Simulation summary

When tetragonal CaMn2Ge2(100) (space group I4/mmm, #139) (3.9 Å film) is calculated with LDA, the magnetic moment is 1.3 μB/atom. When neutral V_Si in chalcopyrite BeSiAs2 (32-atom cell) is calculated with r2SCAN (remark: doubtful: the cell, or its vacuum, may be too small for this result), the mean outward relaxation of the nearest neighbours around the defect is 0.543 Å and the maximum host-atom displacement Δr_max is 0.563 Å. When a 2D sheet of trigonal HfTe2 (hafnium ditelluride) (space group P-3m1, #164) (1 layer) is calculated with PW91, the theoretical electronic band gap is 0.0 eV. When Cl substituting for S (site 1 of 5) in Hf3S5Se (space group P3m1) (1 in 20) is calculated with PBE+D3(BJ), the substitution energy E_sub is 0.0 eV. We ran PBE on monoclinic ordered Hf0.5Ti0.5Si(010) (space group P21/m, #11) (5.5 Å film) and found that its electronic DOS in a window of about ±0.2 eV centered on the Fermi energy is 0.482 states/eV per atom. When Pb_Bi in orthorhombic Bi2Al4O9 (space group Pbam, #55) (1 in 4) is calculated with PBE (remark: doubtful: it includes the strain energy of another functional's geometry), the substitution energy E_sub is 1.5 eV. We ran LDA on monoclinic Ni3Sn2Sb2(001) (space group C2/m, #12) (15.3 Å film) and found that its electronic DOS in a window of about ±0.2 eV centered on the Fermi energy is 0.501 states/eV per atom. When a neutral Cu vacancy (8-fold site) in Ba2NaAgCu2O4 (space group P-1) (30-atom cell) is calculated with PBE, the M_tot per cell is 1 μ_B and the highest spin magnetic moment among all atomic sites is 0.141 μ_B. When a 2D sheet of monoclinic SnSSe (space group C2/m, #12) (3 layers) is calculated with r2SCAN, the ionization potential is 6.5 eV. We ran PBE on the (11-20) surface of InBNP (space group P3m1) (10.1 Å film) and found that its surface energy per unit area is 0.6 J/m². When the (010) surface of Li2LuBiS4 (space group C2/m) (7.7 Å film) is calculated with PBEsol, the ionization potential is 5.4 eV. When a (010)-oriented surface of orthorhombic CrTaO4 (chromium tantalate) (space group Cmmm, #65) (9.8 Å film) is calculated with PET-OMat-S (machine-learned potential), the surface energy per unit area is 0.6 J/m². When a (100)-oriented surface of tetragonal YB4 (yttrium tetraboride) (space group P4/mbm, #127) (10.6 Å film) is calculated with r2SCAN, the electronic DOS in a window of about ±0.2 eV centered on the Fermi energy is 0.225 states/eV per atom. We ran PBE on the (11-20) surface of TaSiC2 (space group R3m) (9.6 Å film) (remark: doubtful: it includes the strain energy of another functional's geometry) and found that its surface energy per unit area is 2.0 J/m². When Zr3N4 (phase not stated) is measured, the band gap is 2.2 eV (approximate value). We ran r2SCAN on cubic Zr3N4 (zirconium(IV) nitride) (space group I-43d, #220) and found that its theoretical maximum bandgap in the neighbourhood of the Fermi energy is 1.894 eV and its theoretical gap between the highest occupied and lowest unoccupied levels is 1.894 eV. We ran PBE+D3(BJ) on As_S (next to 3 Sn) in trigonal ZrSnS2Se2 (space group P3m1, #156) (1 in 8) (remark: doubtful: the moment doesn't fit the electron count, so bands are partly filled on this k-mesh) and found that its theoretical maximum bandgap in the neighbourhood of the Fermi energy is 0.334 eV and its theoretical gap between the highest occupied and lowest unoccupied levels is 0.000 eV. When neutral V_Hf in tetragonal Hf2Si (dihafnium silicide) (space group I4/mcm, #140) (24-atom cell, Si-rich) is calculated with MACE-MPA-0 (machine-learned potential), the formation enthalpy is 2.5 eV. When Mo_Re in hexagonal close-packed rhenium (1 in 36) is calculated with r2SCAN (remark: doubtful: it includes the strain energy of another functional's geometry), the substitution energy E_sub is 0.6 eV. We ran PBE on hexagonal LiPt(11-20) (space group P-6m2, #187) (5.5 Å film) and found that its average nearest-neighbor distance is 2.629 Å, its slab thickness between the outermost nuclei is 4.765 Å and its min. internuclear distance is 2.552 Å. In experiments on Si0.5Ge0.5 (alloy, amorphous), the optical gap is 1.43 eV (film, hydrogenated a-Si,Ge:H, about 50 at.% Ge, magnetron sputtered, Tauc plot). We ran AM05 on SiGe (space group P3m1) and found that its theoretical electronic band gap is 0.4 eV. We ran PBE+D2 on neutral H_i in hexagonal Ru2B3 (space group P63/mmc, #194) (40-atom cell) and found that its electronic DOS in a window of about ±0.4 eV centered on the Fermi energy is 0.225 states/eV per atom. When tetragonal Fe3Co2Al(110) (space group P4/mmm, #123) (7.9 Å film) is calculated with EAM (force field), the surface energy per unit area is 1.6 J/m². When monoclinic ordered Sn0.125Si0.875C (space group Pm, #6) is calculated with HSE06@PBE, the theoretical maximum bandgap in the neighbourhood of the Fermi energy is 2.423 eV and the theoretical gap between the highest occupied and lowest unoccupied levels is 2.423 eV. When rhombohedral ordered Hg0.8Zn0.2Te (space group R3m, #160) is calculated with r2SCAN, the atomic volume is 34 Å^3/atom.